Simulation summary

According to DFT (PBEsol), the Mn_Ni defect (next to 12 Ni) in intermetallic Pd3Ni5 (space group R-3m) (20% Mn) has an electronic DOS in a window of about ±0.4 eV centered on the Fermi energy of 1.461 states/eV per atom, a spin polarization P close to the Fermi level of -34.95 %, a net spin magnetic moment per cell of 6.492 μ_B and a largest atomic spin magnetic moment of 2.894 μ_B.
According to r2SCAN+D3(BJ)-ATM, In3AsSSe2(100) surface (space group Pmn2_1) (8.2 Å film) has an electron affinity of 4.35 eV.